Simulation summary

bare Co(0001) as against amorphous SiO2 with 4.1 × 10¹⁴ OH/cm², initial uptake of HfCl4 after the inhibitor aniline (100 Pa; a full layer wherever it stays), precursor partial pressure 10 Pa by transition-state theory on rev-vdW-DF2//r²SCAN+rVV10 (no better than guessing on published processes) (remark: this method missed its lab check on sticking probabilities; first steps on ideal surfaces, not a film's selectivity; one patch of a glass that a learned potential made; the slab has a lower form; this approach missed its lab check on selectivity; uptake on Co(0001) may be too high) -> log10[uptake rate on Co(0001) / uptake rate on SiO2] at 150 °C 0.1, log10[uptake rate on Co(0001) / uptake rate on SiO2] at 250 °C 0.0, log10[uptake rate on Co(0001) / uptake rate on SiO2] at 350 °C 0.1